r²SCAN run on (100) MgMo9Zn7Al18Ge surface [P1] finished: surface energy = 1.53 J/m²
r2SCAN+rVV10 run on zinc beryllium sulfide (Zn2BeS3) [Cc], (22-1) face finished: surface energy = 0.95 J/m²
r²SCAN run on Mn3Co intermetallic [P4/mmm], (112) face finished: surface energy = 2.07 J/m²
r2SCAN+rVV10 run on (10-1) Rh4GaGeAs2 surface [P1] finished: surface energy = 1.20 J/m²
r²SCAN run on manganese iron silicide (Mn2Fe7Si3) [P-1], (010) face finished: surface energy = 1.71 J/m²
r²SCAN run on Sr3Pt2Cu intermetallic [Pnma], (102) face finished: surface energy = 0.64 J/m²
r²SCAN run on Hf7OsO16 [P1], (001) surface (remark: may be polar) finished: surface energy = 1.51 J/m²
r2SCAN+rVV10 run on indium gallium arsenide (InGaAs2) [Pna21], (320) face finished: surface energy = 0.68 J/m²